formula  case  functional  r_Nb–N (bond cleaved in the reaction) [Å]  niobium-nitrogen bond order from Mayer analysis for the bond that the reaction breaks  r_H–O (bond cleaved in the reaction) [Å]  hydrogen-oxygen bond order from Mayer analysis for the bond that the reaction breaks  Nb–O distance (bond formed in the reaction) [Å]  Mayer bond order (MBO) of the Nb–O bond created during the reaction
pre-reaction adduct of Nb(N(CH3)2)5 and HCOOH on the gas-phase protolysis path yielding Nb(N(CH3)2)4(HCOO) + HN(CH3)2  singlet  ωB97X-D3(BJ)  2.18  0.57  1.06  0.75  3.62  0.07